Relaxed structures from a DFT study of these cases:
- a 2-atom Nb cluster on bare monoclinic HfO2(-111)
- a single Nb adatom on bare monoclinic HfO2(-111)
- a 3-atom Nb cluster on bare monoclinic HfO2(-111)
- a 4-atom Nb cluster on bare monoclinic HfO2(-111)
- a 5-atom Nb cluster on bare monoclinic HfO2(-111)
- a 6-atom Nb cluster on bare monoclinic HfO2(-111)

They can include metastable forms and reference structures, such as a clean host or a free molecule. Learned potentials proposed many of the starting structures, and made any amorphous part.

A slab (Hf36Nb2O72, net moment 2 μB), relaxed in r2SCAN+rVV10 with the first 36 atoms held:
110
Lattice="11.8704 0 0 -4.9449 11.0328 0 0 0 27.3" pbc="T T F"
O 7.924 3.174 2
O 2.319 6.852 2
O -3.286 10.529 2
O 10.59 0.416 2.448
O 4.985 4.093 2.448
O -0.62 7.771 2.448
O 4.385 0.5 2.553
O -1.22 4.177 2.553
O 5.045 7.855 2.553
O 8.164 0.628 2.949
Hf 9.442 2.306 2.904
O 2.559 4.306 2.949
Hf 3.837 5.984 2.904
O -3.046 7.983 2.949
Hf -1.768 9.662 2.904
O 1.771 1.988 3.136
O 8.036 5.665 3.136
O 2.431 9.343 3.136
Hf 3.79 2.556 3.16
Hf -1.815 6.234 3.16
Hf 4.451 9.911 3.16
Hf 6.25 0.095 3.445
Hf 0.579 0.316 3.425
Hf 0.645 3.772 3.445
Hf 6.844 3.994 3.425
Hf 6.91 7.45 3.445
Hf 1.239 7.671 3.425
O 5.826 2.098 3.943
O 0.221 5.776 3.943
O 6.486 9.454 3.943
O -0.571 2.208 4.154
O 5.695 5.886 4.154
O 0.09 9.564 4.154
O 8.513 3.06 4.492
O 2.908 6.738 4.492
O -2.697 10.416 4.492
O 3.727 2.864 5.142
O -1.864 6.544 5.124
O 4.368 10.227 5.127
O 6.631 0.185 5.497
O 1.036 3.839 5.507
O 7.276 7.496 5.494
O 0.232 0.285 5.703
O 6.49 3.937 5.726
O 0.897 7.615 5.736
Hf 5.486 2.023 6.036
Hf -0.107 5.695 6.036
Hf 6.132 9.391 6.051
O -1.375 4.106 6.238
O 4.233 0.428 6.252
Hf -0.289 2.225 6.277
Hf 5.972 5.903 6.288
O 4.887 7.779 6.288
Hf 0.386 9.593 6.284
O 9.617 1.705 6.523
Hf 8.541 3.535 6.478
O 4.013 5.338 6.528
Hf 2.932 7.205 6.505
Hf -2.668 10.88 6.49
O -1.543 9.022 6.555
Hf 8.374 0.094 6.746
Hf -2.83 7.447 6.7
Hf 2.769 3.74 6.755
O 8.023 5.506 7.049
O 1.768 1.81 7.086
O 2.414 9.192 7.072
O -3.954 9.293 7.14
O 7.217 1.927 7.293
O 1.623 5.583 7.295
O -1.06 6.571 7.623
O 5.193 10.423 7.579
O 4.545 2.929 7.66
O -0.286 2.587 8.322
O 0.348 9.997 8.33
O 5.933 6.121 8.357
O 8.794 3.578 8.616
O 3.224 7.221 8.633
O -3.167 7.308 8.744
O -2.386 10.879 8.683
O 2.416 3.644 8.854
O 3.058 11.02 8.856
O 6.154 8.746 9.154
Hf 7.599 2.012 9.348
Hf 7.714 5.417 9.279
Hf -3.664 9.313 9.301
Hf 1.424 1.728 9.38
Hf 2.017 5.653 9.352
Hf 2.029 9.111 9.367
Hf 4.465 3.239 9.636
Hf -1.132 6.839 9.603
Hf 5.057 10.533 9.619
O 0.886 7.422 9.687
O 5.669 1.448 9.775
O 6.519 3.795 9.837
O 0.097 5.086 9.808
Hf 5.086 7.208 9.839
O 0.188 0.013 9.858
Hf -1.186 3.411 9.891
Hf -0.537 10.842 9.907
O 9.44 1.621 10.231
O 3.879 5.25 10.254
O -2.335 5.315 10.328
O 3.904 8.994 10.347
O 3.274 1.704 10.358
O -1.804 8.738 10.388
O 0.333 2.55 10.808
O 6.843 6.625 10.795
O 0.962 9.95 10.804
Nb 8.207 8.116 11.677
Nb 7.126 10.134 11.98

A slab (Hf36Nb2O72, net moment 2 μB), relaxed in PBEsol with the first 36 atoms held:
110
Lattice="11.8704 0 0 -4.9449 11.0328 0 0 0 27.3" pbc="T T F"
O 7.924 3.174 2
O 2.319 6.852 2
O -3.286 10.529 2
O 10.59 0.416 2.448
O 4.985 4.093 2.448
O -0.62 7.771 2.448
O 4.385 0.5 2.553
O -1.22 4.177 2.553
O 5.045 7.855 2.553
O 8.164 0.628 2.949
Hf 9.442 2.306 2.904
O 2.559 4.306 2.949
Hf 3.837 5.984 2.904
O -3.046 7.983 2.949
Hf -1.768 9.662 2.904
O 1.771 1.988 3.136
O 8.036 5.665 3.136
O 2.431 9.343 3.136
Hf 3.79 2.556 3.16
Hf -1.815 6.234 3.16
Hf 4.451 9.911 3.16
Hf 6.25 0.095 3.445
Hf 0.579 0.316 3.425
Hf 0.645 3.772 3.445
Hf 6.844 3.994 3.425
Hf 6.91 7.45 3.445
Hf 1.239 7.671 3.425
O 5.826 2.098 3.943
O 0.221 5.776 3.943
O 6.486 9.454 3.943
O -0.571 2.208 4.154
O 5.695 5.886 4.154
O 0.09 9.564 4.154
O 8.513 3.06 4.492
O 2.908 6.738 4.492
O -2.697 10.416 4.492
O 3.73 2.886 5.126
O -1.873 6.568 5.126
O 4.393 10.238 5.134
O 6.636 0.174 5.503
O 1.023 3.84 5.493
O 7.294 7.545 5.498
O 0.226 0.258 5.719
O 6.495 3.941 5.737
O 0.887 7.623 5.727
Hf 5.472 2.029 6.034
Hf -0.106 5.692 6.029
Hf 6.135 9.371 6.027
O 4.216 0.417 6.2
O -1.387 4.1 6.225
O 4.869 7.785 6.215
Hf -0.3 2.237 6.253
Hf 5.99 5.931 6.291
Hf 0.381 9.59 6.272
O 9.629 1.665 6.548
Hf 8.528 3.533 6.498
Hf 2.918 7.189 6.517
Hf -2.667 10.879 6.474
O 4.058 5.356 6.577
O -1.571 9.034 6.579
Hf 8.368 0.077 6.747
Hf 2.782 3.791 6.747
Hf -2.84 7.43 6.74
O 1.734 1.828 7.031
O 8.034 5.512 7.048
O 2.422 9.182 7.06
O 1.626 5.593 7.238
O 7.218 1.918 7.289
O -3.983 9.29 7.282
O 4.493 2.862 7.625
O -1.106 6.578 7.61
O 5.188 10.26 7.642
O -0.311 2.612 8.309
O 6.041 6.445 8.287
O 0.401 10.03 8.3
O 8.848 3.54 8.62
O -2.38 10.981 8.627
O 3.187 7.241 8.669
O 8.031 0 8.836
O 2.414 3.65 8.798
O -3.173 7.369 8.837
Hf 1.422 1.734 9.186
Hf 7.608 1.994 9.337
Hf 2.092 9.079 9.332
Hf -3.597 9.378 9.324
Hf 7.634 5.47 9.362
Hf 1.968 5.659 9.454
O 0.008 5.112 9.649
Hf -1.165 6.877 9.577
O 0.827 7.447 9.616
Hf 5.127 10.605 9.607
O 0.228 0.151 9.68
Hf 4.482 3.17 9.655
O 6.516 3.755 9.657
O 5.671 1.427 9.848
Hf -1.229 3.479 9.85
O 4.162 5.238 9.933
Hf 5.073 7.217 9.9
O 6.381 8.876 9.86
Hf -0.489 10.743 9.902
O -1.749 8.976 10.222
O 9.487 1.609 10.252
O -2.352 5.335 10.321
O 3.951 9.086 10.306
O 3.155 1.679 10.486
O 0.479 2.742 10.795
O 6.608 6.314 10.794
O 1.007 9.892 10.791
Nb 2.305 3.189 11.803
Nb 3.492 5.092 11.866

A slab (Hf36Nb2O72, net moment 2 μB), relaxed in rev-vdW-DF2 with the first 36 atoms held:
110
Lattice="11.8704 0 0 -4.9449 11.0328 0 0 0 27.3" pbc="T T F"
O 7.924 3.174 2
O 2.319 6.852 2
O -3.286 10.529 2
O 10.59 0.416 2.448
O 4.985 4.093 2.448
O -0.62 7.771 2.448
O 4.385 0.5 2.553
O -1.22 4.177 2.553
O 5.045 7.855 2.553
O 8.164 0.628 2.949
Hf 9.442 2.306 2.904
O 2.559 4.306 2.949
Hf 3.837 5.984 2.904
O -3.046 7.983 2.949
Hf -1.768 9.662 2.904
O 1.771 1.988 3.136
O 8.036 5.665 3.136
O 2.431 9.343 3.136
Hf 3.79 2.556 3.16
Hf -1.815 6.234 3.16
Hf 4.451 9.911 3.16
Hf 6.25 0.095 3.445
Hf 0.579 0.316 3.425
Hf 0.645 3.772 3.445
Hf 6.844 3.994 3.425
Hf 6.91 7.45 3.445
Hf 1.239 7.671 3.425
O 5.826 2.098 3.943
O 0.221 5.776 3.943
O 6.486 9.454 3.943
O -0.571 2.208 4.154
O 5.695 5.886 4.154
O 0.09 9.564 4.154
O 8.513 3.06 4.492
O 2.908 6.738 4.492
O -2.697 10.416 4.492
O 3.726 2.89 5.141
O -1.877 6.569 5.141
O 4.389 10.238 5.149
O 6.64 0.177 5.517
O 1.027 3.841 5.506
O 7.298 7.546 5.512
O 0.222 0.255 5.739
O 0.883 7.621 5.748
O 6.492 3.939 5.758
Hf 6.136 9.374 6.049
Hf 5.472 2.032 6.057
Hf -0.106 5.695 6.051
O 4.214 0.417 6.221
O -1.388 4.099 6.25
O 4.867 7.784 6.238
Hf -0.299 2.237 6.277
Hf 5.99 5.931 6.316
Hf 0.38 9.592 6.297
Hf 8.525 3.527 6.52
Hf 2.915 7.185 6.54
Hf -2.67 10.873 6.495
O 9.626 1.659 6.565
O 4.056 5.351 6.601
O -1.573 9.029 6.598
Hf 8.365 0.068 6.775
Hf 2.779 3.781 6.778
Hf -2.842 7.42 6.768
O 1.735 1.825 7.061
O 8.035 5.507 7.076
O 2.42 9.181 7.089
O 7.21 1.912 7.33
O 1.619 5.589 7.278
O -3.991 9.283 7.321
O 4.495 2.852 7.67
O -1.101 6.574 7.652
O 5.191 10.251 7.688
O 6.033 6.435 8.331
O 0.389 10.018 8.346
O -0.322 2.591 8.352
O 8.851 3.535 8.657
O 3.188 7.24 8.707
O -2.378 10.973 8.66
O 2.41 3.643 8.847
O -3.174 7.358 8.884
O 3.083 11.025 8.882
Hf 1.42 1.728 9.239
Hf 7.6 1.988 9.391
Hf 7.632 5.467 9.42
Hf 2.087 9.078 9.388
Hf -3.602 9.37 9.378
Hf 1.968 5.651 9.51
Hf -1.168 6.867 9.635
Hf 4.472 3.165 9.716
O 6.508 3.753 9.711
O 0.005 5.096 9.688
O 0.824 7.441 9.682
Hf 5.123 10.598 9.667
O 0.226 0.144 9.75
O 5.666 1.419 9.909
Hf -1.236 3.465 9.911
O 6.376 8.861 9.909
O 4.148 5.232 10.005
Hf 5.062 7.206 9.959
Hf -0.501 10.736 9.966
O 9.474 1.605 10.33
O -1.761 8.968 10.3
O -2.358 5.324 10.402
O 3.942 9.079 10.386
O 3.145 1.657 10.553
O 0.48 2.728 10.86
O 6.607 6.307 10.863
O 1.007 9.889 10.86
Nb 2.302 3.161 11.922
Nb 3.472 5.084 11.969

A slab (Hf36Nb3O72, net moment 1 μB), relaxed in r2SCAN+rVV10 with the first 36 atoms held:
111
Lattice="11.8704 0 0 -4.9449 11.0328 0 0 0 27.3" pbc="T T F"
O 7.924 3.174 2
O 2.319 6.852 2
O -3.286 10.529 2
O 10.59 0.416 2.448
O 4.985 4.093 2.448
O -0.62 7.771 2.448
O 4.385 0.5 2.553
O -1.22 4.177 2.553
O 5.045 7.855 2.553
O 8.164 0.628 2.949
Hf 9.442 2.306 2.904
O 2.559 4.306 2.949
Hf 3.837 5.984 2.904
O -3.046 7.983 2.949
Hf -1.768 9.662 2.904
O 1.771 1.988 3.136
O 8.036 5.665 3.136
O 2.431 9.343 3.136
Hf 3.79 2.556 3.16
Hf -1.815 6.234 3.16
Hf 4.451 9.911 3.16
Hf 6.25 0.095 3.445
Hf 0.579 0.316 3.425
Hf 0.645 3.772 3.445
Hf 6.844 3.994 3.425
Hf 6.91 7.45 3.445
Hf 1.239 7.671 3.425
O 5.826 2.098 3.943
O 0.221 5.776 3.943
O 6.486 9.454 3.943
O -0.571 2.208 4.154
O 5.695 5.886 4.154
O 0.09 9.564 4.154
O 8.513 3.06 4.492
O 2.908 6.738 4.492
O -2.697 10.416 4.492
O 3.737 2.892 5.136
O -1.866 6.571 5.13
O 4.39 10.268 5.124
O 6.639 0.175 5.5
O 1.037 3.86 5.495
O 7.295 7.531 5.499
O 0.232 0.273 5.736
O 6.488 3.94 5.734
O 0.885 7.613 5.729
Hf 5.509 2.017 6.045
Hf -0.125 5.695 6.033
Hf 6.123 9.397 6.044
O 4.222 0.427 6.203
O -1.405 4.116 6.194
O 4.873 7.771 6.182
Hf -0.276 2.252 6.277
Hf 5.977 5.918 6.274
Hf 0.364 9.599 6.255
Hf 8.518 3.523 6.508
Hf 2.942 7.2 6.472
Hf -2.671 10.894 6.5
O 9.668 1.693 6.601
O 4.032 5.345 6.583
O -1.568 9.018 6.563
Hf 2.765 3.738 6.749
Hf -2.846 7.434 6.728
Hf 8.398 0.109 6.773
O 8.014 5.52 7.046
O 2.402 9.186 7.029
O 1.782 1.826 7.062
O 7.237 1.923 7.286
O 1.619 5.6 7.284
O -3.984 9.284 7.27
O 4.51 2.88 7.649
O 5.13 10.195 7.619
O -1.091 6.553 7.652
O -0.121 2.898 8.233
O 5.988 6.374 8.304
O 0.368 10.034 8.298
O 3.231 7.284 8.606
O -2.322 10.905 8.62
O 8.785 3.629 8.653
O -3.184 7.382 8.817
O 2.441 3.695 8.865
O 3.053 11.011 8.854
Hf 2.085 9.078 9.18
Hf 7.662 5.454 9.333
Hf 2.015 5.699 9.324
Hf -3.604 9.365 9.314
Hf 1.356 1.816 9.367
O 0.266 0.111 9.479
Hf 7.642 1.992 9.495
Hf 4.464 3.212 9.613
Hf -1.143 6.97 9.607
O 0.874 7.503 9.606
O 9.799 1.605 9.694
Hf -1.228 3.651 9.739
O 6.463 3.779 9.659
Hf 5.159 10.577 9.703
O 5.654 1.447 9.794
O 6.337 8.809 9.833
O 0.134 5.212 9.914
Hf 5.084 7.123 9.909
Hf -0.551 10.839 9.856
O 3.865 5.307 10.233
O 3.225 1.679 10.336
O -2.329 5.457 10.292
O -1.725 8.971 10.252
O 3.736 9.003 10.454
O 0.11 2.528 10.822
O 6.591 6.264 10.794
O 1.099 10 10.821
Nb 2.93 10.681 11.74
Nb 9.933 1.736 11.816
Nb 5.323 10.796 12.729

A slab (Hf36Nb3O72, net moment 1 μB), relaxed in r2SCAN+rVV10 with the first 36 atoms held:
111
Lattice="11.8704 0 0 -4.9449 11.0328 0 0 0 27.3" pbc="T T F"
O 7.924 3.174 2
O 2.319 6.852 2
O -3.286 10.529 2
O 10.59 0.416 2.448
O 4.985 4.093 2.448
O -0.62 7.771 2.448
O 4.385 0.5 2.553
O -1.22 4.177 2.553
O 5.045 7.855 2.553
O 8.164 0.628 2.949
Hf 9.442 2.306 2.904
O 2.559 4.306 2.949
Hf 3.837 5.984 2.904
O -3.046 7.983 2.949
Hf -1.768 9.662 2.904
O 1.771 1.988 3.136
O 8.036 5.665 3.136
O 2.431 9.343 3.136
Hf 3.79 2.556 3.16
Hf -1.815 6.234 3.16
Hf 4.451 9.911 3.16
Hf 6.25 0.095 3.445
Hf 0.579 0.316 3.425
Hf 0.645 3.772 3.445
Hf 6.844 3.994 3.425
Hf 6.91 7.45 3.445
Hf 1.239 7.671 3.425
O 5.826 2.098 3.943
O 0.221 5.776 3.943
O 6.486 9.454 3.943
O -0.571 2.208 4.154
O 5.695 5.886 4.154
O 0.09 9.564 4.154
O 8.513 3.06 4.492
O 2.908 6.738 4.492
O -2.697 10.416 4.492
O 3.743 2.89 5.131
O -1.871 6.569 5.134
O 4.385 10.255 5.127
O 6.644 0.188 5.503
O 1.034 3.857 5.495
O 7.29 7.505 5.499
O 0.219 0.279 5.725
O 6.504 3.946 5.729
O 0.885 7.622 5.735
Hf 5.497 2.018 6.03
Hf -0.123 5.703 6.029
Hf 6.138 9.385 6.049
O 4.223 0.434 6.197
O -1.389 4.106 6.192
O 4.877 7.775 6.226
Hf -0.286 2.241 6.28
Hf 5.98 5.912 6.274
Hf 0.376 9.609 6.292
Hf 8.545 3.545 6.5
O 4.022 5.353 6.549
Hf 2.923 7.223 6.49
Hf -2.678 10.88 6.481
O 9.65 1.684 6.606
O -1.556 9.021 6.577
Hf 2.774 3.765 6.724
Hf -2.841 7.447 6.743
Hf 8.388 0.068 6.762
O 1.777 1.834 7.032
O 8.028 5.519 7.087
O 2.404 9.2 7.062
O -3.981 9.284 7.204
O 7.231 1.938 7.293
O 1.601 5.588 7.279
O 4.546 2.92 7.636
O 5.133 10.216 7.629
O -1.078 6.543 7.655
O -0.209 2.766 8.303
O 5.961 6.266 8.314
O 0.365 10.066 8.319
O 8.852 3.585 8.636
O 3.184 7.214 8.593
O -2.316 10.951 8.594
O 2.448 3.685 8.824
O -3.144 7.377 8.832
O 8.013 0.01 8.876
Hf 1.521 1.745 9.27
Hf 7.622 2.025 9.342
Hf 1.978 5.66 9.326
O 0.124 0.158 9.396
Hf 7.693 5.503 9.369
Hf 2.005 9.155 9.369
Hf -3.578 9.403 9.354
Hf 4.513 3.269 9.598
Hf -1.134 6.87 9.623
O 6.305 8.761 9.62
O 0.871 7.443 9.665
Hf 5.064 10.552 9.677
O 5.712 1.503 9.803
O 6.537 3.839 9.763
Hf 4.954 7.114 9.81
Hf -1.192 3.43 9.867
O 0.108 5.093 9.912
Hf -0.56 10.889 9.927
O 3.856 5.301 10.248
O 9.473 1.633 10.251
O 3.337 1.785 10.319
O -2.334 5.348 10.344
O -1.636 8.9 10.291
O 3.883 8.956 10.314
O 6.637 6.495 10.836
O 0.98 9.999 10.806
O 0.295 2.396 10.859
Nb 0.445 0.302 11.545
Nb 6.743 8.66 11.742
Nb -2.92 9.362 12.076

A slab (Hf36Nb3O72, net moment 1 μB), relaxed in r2SCAN+rVV10 with the first 36 atoms held:
111
Lattice="11.8704 0 0 -4.9449 11.0328 0 0 0 27.3" pbc="T T F"
O 7.924 3.174 2
O 2.319 6.852 2
O -3.286 10.529 2
O 10.59 0.416 2.448
O 4.985 4.093 2.448
O -0.62 7.771 2.448
O 4.385 0.5 2.553
O -1.22 4.177 2.553
O 5.045 7.855 2.553
O 8.164 0.628 2.949
Hf 9.442 2.306 2.904
O 2.559 4.306 2.949
Hf 3.837 5.984 2.904
O -3.046 7.983 2.949
Hf -1.768 9.662 2.904
O 1.771 1.988 3.136
O 8.036 5.665 3.136
O 2.431 9.343 3.136
Hf 3.79 2.556 3.16
Hf -1.815 6.234 3.16
Hf 4.451 9.911 3.16
Hf 6.25 0.095 3.445
Hf 0.579 0.316 3.425
Hf 0.645 3.772 3.445
Hf 6.844 3.994 3.425
Hf 6.91 7.45 3.445
Hf 1.239 7.671 3.425
O 5.826 2.098 3.943
O 0.221 5.776 3.943
O 6.486 9.454 3.943
O -0.571 2.208 4.154
O 5.695 5.886 4.154
O 0.09 9.564 4.154
O 8.513 3.06 4.492
O 2.908 6.738 4.492
O -2.697 10.416 4.492
O 3.724 2.901 5.127
O -1.862 6.568 5.13
O 4.394 10.247 5.133
O 6.63 0.15 5.499
O 1.039 3.865 5.503
O 7.299 7.534 5.495
O 0.226 0.267 5.735
O 6.485 3.957 5.725
O 0.899 7.624 5.729
Hf 5.478 2.03 6.049
Hf -0.108 5.696 6.03
Hf 6.143 9.381 6.029
O 4.217 0.42 6.226
O -1.382 4.111 6.196
O 4.877 7.784 6.192
Hf -0.284 2.253 6.292
Hf 5.979 5.918 6.28
Hf 0.375 9.59 6.274
Hf 8.532 3.525 6.481
Hf 2.939 7.223 6.5
O -1.582 9.031 6.549
Hf -2.682 10.9 6.49
O 9.654 1.666 6.577
O 4.045 5.361 6.606
Hf 8.369 0.092 6.743
Hf -2.831 7.443 6.724
Hf 2.783 3.746 6.762
O 8.042 5.511 7.033
O 1.743 1.845 7.062
O 2.422 9.196 7.087
O 7.23 1.93 7.204
O 1.626 5.616 7.293
O -4.005 9.265 7.279
O 4.473 2.862 7.63
O -1.059 6.597 7.636
O 5.188 10.221 7.655
O -0.295 2.712 8.319
O 6.057 6.444 8.302
O 0.357 9.946 8.314
O 8.894 3.596 8.593
O 3.246 7.263 8.635
O -2.421 10.891 8.592
O 8.066 0.022 8.83
O -3.158 7.362 8.824
O 2.408 3.688 8.876
Hf 7.787 5.423 9.27
Hf 2.016 5.703 9.341
Hf -3.627 9.337 9.326
Hf 1.345 1.8 9.369
Hf 7.634 2.048 9.353
O 6.39 3.835 9.397
Hf 2.087 9.181 9.37
O 5.646 1.407 9.622
Hf -1.092 6.947 9.598
Hf 5.132 10.549 9.623
O 0.212 0.088 9.663
Hf 4.405 3.198 9.676
O 0.107 5.18 9.803
O 0.931 7.517 9.761
Hf -0.651 10.792 9.81
Hf -1.221 3.534 9.926
Hf 5.073 7.108 9.866
O 6.374 8.771 9.913
O 3.868 5.311 10.25
O -1.748 8.979 10.248
O 9.577 1.543 10.287
O 3.223 1.601 10.313
O -2.268 5.463 10.319
O 3.931 9.026 10.343
O 0.32 2.645 10.806
O 1.032 10.173 10.836
O 6.562 6.073 10.857
Nb 6.713 3.982 11.544
Nb 6.083 1.308 11.742
Nb 8.29 2.007 12.075

A slab (Hf36Nb3O72, net moment 1 μB), relaxed in r2SCAN+rVV10 with the first 36 atoms held:
111
Lattice="11.8704 0 0 -4.9449 11.0328 0 0 0 27.3" pbc="T T F"
O 7.924 3.174 2
O 2.319 6.852 2
O -3.286 10.529 2
O 10.59 0.416 2.448
O 4.985 4.093 2.448
O -0.62 7.771 2.448
O 4.385 0.5 2.553
O -1.22 4.177 2.553
O 5.045 7.855 2.553
O 8.164 0.628 2.949
Hf 9.442 2.306 2.904
O 2.559 4.306 2.949
Hf 3.837 5.984 2.904
O -3.046 7.983 2.949
Hf -1.768 9.662 2.904
O 1.771 1.988 3.136
O 8.036 5.665 3.136
O 2.431 9.343 3.136
Hf 3.79 2.556 3.16
Hf -1.815 6.234 3.16
Hf 4.451 9.911 3.16
Hf 6.25 0.095 3.445
Hf 0.579 0.316 3.425
Hf 0.645 3.772 3.445
Hf 6.844 3.994 3.425
Hf 6.91 7.45 3.445
Hf 1.239 7.671 3.425
O 5.826 2.098 3.943
O 0.221 5.776 3.943
O 6.486 9.454 3.943
O -0.571 2.208 4.154
O 5.695 5.886 4.154
O 0.09 9.564 4.154
O 8.513 3.06 4.492
O 2.908 6.738 4.492
O -2.697 10.416 4.492
O 3.732 2.892 5.131
O -1.864 6.569 5.131
O 4.399 10.264 5.127
O 6.628 0.168 5.505
O 1.038 3.862 5.499
O 7.301 7.534 5.495
O 0.227 0.264 5.731
O 6.49 3.947 5.732
O 0.893 7.624 5.737
Hf -0.113 5.695 6.031
Hf 6.138 9.382 6.029
Hf 5.484 2.029 6.058
O 4.217 0.417 6.235
O -1.394 4.113 6.186
O 4.872 7.787 6.166
Hf -0.286 2.251 6.26
Hf 5.984 5.919 6.273
Hf 0.37 9.596 6.295
Hf 8.53 3.53 6.506
Hf 2.939 7.217 6.482
Hf -2.675 10.884 6.488
O 9.658 1.676 6.583
O 4.045 5.359 6.592
O -1.584 9.024 6.556
Hf 8.37 0.105 6.738
Hf -2.836 7.429 6.734
Hf 2.792 3.751 6.76
O 1.751 1.836 7.046
O 8.031 5.51 7.047
O 2.442 9.202 7.047
O 7.228 1.928 7.257
O 1.621 5.608 7.282
O -4.001 9.268 7.282
O 4.493 2.861 7.647
O -1.072 6.572 7.644
O 5.167 10.226 7.638
O -0.256 2.773 8.267
O 6.029 6.466 8.268
O 0.374 9.923 8.331
O 8.857 3.572 8.643
O 3.214 7.274 8.607
O -2.4 10.905 8.617
O 8.042 0.022 8.828
O -3.17 7.356 8.826
O 2.446 3.708 8.855
Hf 1.362 1.796 9.277
Hf 7.692 5.47 9.327
Hf 2.014 5.7 9.33
Hf 2.117 9.109 9.267
Hf -3.626 9.341 9.327
Hf 7.644 2.018 9.393
O 0.205 0.125 9.543
O 6.47 3.811 9.478
Hf -1.12 6.896 9.611
Hf 5.126 10.596 9.603
O 5.669 1.389 9.722
Hf 4.503 3.3 9.68
O 0.908 7.49 9.736
O 0.107 5.161 9.828
Hf -1.182 3.491 9.876
Hf 5.096 7.163 9.872
O 6.377 8.85 9.901
Hf -0.684 10.775 9.877
O 9.562 1.583 10.193
O 3.215 1.666 10.237
O 3.891 5.341 10.213
O -1.722 8.918 10.213
O -2.32 5.375 10.326
O 3.944 9.04 10.309
O 0.359 2.611 10.761
O 6.605 6.265 10.76
O 1.199 10.087 10.806
Nb 6.105 0.796 11.818
Nb 3.703 1.863 12.296
Nb -0.818 10.928 13.15

A slab (Hf36Nb3O72, net moment 1 μB), relaxed in PBEsol with the first 36 atoms held:
111
Lattice="11.8704 0 0 -4.9449 11.0328 0 0 0 27.3" pbc="T T F"
O 7.924 3.174 2
O 2.319 6.852 2
O -3.286 10.529 2
O 10.59 0.416 2.448
O 4.985 4.093 2.448
O -0.62 7.771 2.448
O 4.385 0.5 2.553
O -1.22 4.177 2.553
O 5.045 7.855 2.553
O 8.164 0.628 2.949
Hf 9.442 2.306 2.904
O 2.559 4.306 2.949
Hf 3.837 5.984 2.904
O -3.046 7.983 2.949
Hf -1.768 9.662 2.904
O 1.771 1.988 3.136
O 8.036 5.665 3.136
O 2.431 9.343 3.136
Hf 3.79 2.556 3.16
Hf -1.815 6.234 3.16
Hf 4.451 9.911 3.16
Hf 6.25 0.095 3.445
Hf 0.579 0.316 3.425
Hf 0.645 3.772 3.445
Hf 6.844 3.994 3.425
Hf 6.91 7.45 3.445
Hf 1.239 7.671 3.425
O 5.826 2.098 3.943
O 0.221 5.776 3.943
O 6.486 9.454 3.943
O -0.571 2.208 4.154
O 5.695 5.886 4.154
O 0.09 9.564 4.154
O 8.513 3.06 4.492
O 2.908 6.738 4.492
O -2.697 10.416 4.492
O 3.742 2.888 5.13
O -1.873 6.563 5.133
O 4.382 10.253 5.127
O 6.641 0.188 5.501
O 1.031 3.858 5.494
O 7.286 7.505 5.498
O 0.219 0.277 5.721
O 6.505 3.945 5.726
O 0.887 7.62 5.732
Hf 5.493 2.013 6.024
Hf -0.124 5.698 6.023
Hf 6.132 9.38 6.042
O 4.221 0.43 6.196
O -1.391 4.103 6.195
O 4.872 7.772 6.226
Hf -0.284 2.242 6.276
Hf 5.982 5.913 6.273
Hf 0.377 9.611 6.291
Hf 8.539 3.54 6.499
Hf 2.917 7.219 6.49
Hf -2.685 10.878 6.479
O 9.649 1.685 6.604
O 4.023 5.354 6.552
O -1.556 9.02 6.574
Hf 2.775 3.766 6.728
Hf -2.839 7.448 6.742
Hf 8.388 0.07 6.765
O 1.772 1.834 7.028
O 8.022 5.517 7.089
O 2.398 9.2 7.062
O -3.981 9.281 7.195
O 7.229 1.934 7.29
O 1.601 5.584 7.278
O 4.543 2.917 7.632
O -1.078 6.543 7.649
O 5.132 10.219 7.625
O -0.212 2.759 8.301
O 5.96 6.272 8.313
O 0.359 10.063 8.32
O 8.844 3.584 8.636
O 3.174 7.218 8.597
O -2.314 10.948 8.587
O 2.445 3.68 8.824
O -3.141 7.372 8.827
O 8.006 0.008 8.874
Hf 1.518 1.739 9.266
Hf 7.617 2.025 9.337
Hf 1.979 5.659 9.323
Hf -3.573 9.398 9.338
O 0.126 0.143 9.393
Hf 7.689 5.498 9.363
Hf 1.997 9.15 9.364
Hf 4.508 3.263 9.592
Hf -1.137 6.857 9.618
O 6.308 8.758 9.61
O 0.865 7.435 9.673
Hf 5.057 10.551 9.671
O 5.707 1.503 9.813
O 6.53 3.838 9.761
Hf 4.952 7.112 9.813
Hf -1.194 3.42 9.864
O 0.107 5.087 9.913
Hf -0.568 10.886 9.929
O 9.465 1.629 10.243
O 3.855 5.298 10.241
O 3.333 1.777 10.318
O -2.334 5.34 10.334
O -1.648 8.896 10.297
O 3.885 8.957 10.307
O 6.644 6.504 10.833
O 0.973 9.992 10.802
O 0.281 2.373 10.857
Nb 0.442 0.282 11.508
Nb 6.741 8.661 11.705
Nb -2.916 9.374 12.045
